DFT results

HSE06 on r2SCAN geometries predicts that an O atom (bonded to 2 In and 2 Ga; 3.81 Å from the defect) at interstitial H (charge -1; as a hydroxyl; nearest metals In at 2.6 Å, Zn at 2.6 Å, Ga at 2.7 Å, Ga at 2.8 Å and In at 3.0 Å) in amorphous InGaZnO4 (remark: such values missed their lab check; a learned potential made the glass; metals trap two of the electrons, and in HSE06 such forms are almost never as stable as charge +1; includes a lasting rearrangement of the glass) has a quadrupole coupling C_Q of ¹⁷O of 2.23 MHz.